{"compound": "aqueous [AlF3(H2O)3] complex", "system": "octahedral, singlet", "method": "ωB97M-V/SMD//B3LYP-D4 with no outer waters", "intrinsic atomic orbital charge on Al [e]": 1.55, "mean intrinsic atomic orbital charge per F ligand [e]": -0.70, "mean intrinsic atomic orbital charge per water ligand [e]": 0.19, "intrinsic atomic orbital charge on the most positive H [e]": 0.443}
{"compound": "aqueous [Al(C6H4O2)(OH)(H2O)3] complex", "system": "octahedral, singlet, ligand bound by 2 phenolic O; ligand, in any protonation state: catecholate", "method": "ωB97M-V/SMD//B3LYP-D4 with no outer waters", "intrinsic atomic orbital charge on Al [e]": 1.45, "intrinsic atomic orbital charge on the catecholate ligand [e]": -1.37, "mean intrinsic atomic orbital charge per water ligand [e]": 0.19, "intrinsic atomic orbital charge on the hydroxide ligand [e]": -0.64, "intrinsic atomic orbital charge on the most positive H [e]": 0.442}